Simulation summary

We ran r2SCAN on CaNi6Si4 (P-6m2, #187) and found that its magnetic moment is 0.00 Bohr magnetons per atom. We ran r2SCAN+U on CaCo15(CO3)16 (R-3, #148) and found that its magnetic moment is 0.04 Bohr magnetons per atom. When MgHfO3 (R3c) is calculated with r2SCAN's bands and phonons, by Fröhlich's formula, the larger of the electron and hole Fröhlich coupling constants, using r2SCAN phonons is 5.0. When Zr2InN MAX phase is calculated with r2SCAN+rVV10, the shear modulus μ is 89 GPa and the Young modulus is 221 GPa. When Cu3Ag4 (I4/mmm, #139) is calculated with r2SCAN+rVV10, the crystallographic density Dx is 10.16 g/cm^3, the ΔE vs. competing phases is 53 meV per atom, the cohesive energy is 3.53 eV atom⁻¹ and the density of states at the Fermi energy is 0.28 per eV per atom. We ran r2SCAN on BiCd4O(BO3)3 (Cm, #8) and found that its crystallographic density Dx is 6.42 g/cm^3, its ΔE vs. competing phases is 2 meV per atom and its cohesive energy is 4.81 eV atom⁻¹. We ran r2SCAN on the (31-2) surface of Hf4N5 (C2/m) and found that its γ_surf is 1.51 J/m². We ran r2SCAN on a (1 0 0)-oriented Mo3Fe3C surface (Fd-3m, #227) and found that its γ_surf is 3.13 J/m².